Simulation summary

Cs2CoSeSF (space group P3m1) | r2SCAN | energy of mixing ΔE_mix (reference states: Cs2CoS2F and Cs2CoSe2F, both in space group P-3m1) 2.608 meV atom⁻¹